DFT results

Formula  Case  Theory  Remark  Core-level C 1s binding-energy shift (relative to C bonded to O and Co in gaseous CCTBA, a mean over 6 such atoms) [eV]  Final-state (screening) part of the C 1s shift (relative to C bonded to O and Co in gaseous CCTBA, a mean over 6 such atoms) [eV]
amorphous SiO2 with 4.1 Si-CH3 per nm²  C atom (in a molecule with no bond to the surface; bonded to O and Co; one of 6 alike) of intact adsorbed dicobalt hexacarbonyl tert-butylacetylene, coverage 0.69 per nm²  r2SCAN ΔSCF on r2SCAN+rVV10 geometries  not checked against measurements; one small patch, and a learned potential made the glass; less sure, as electrons probably drifted into a level that the hole pulls down  -0.92  -0.53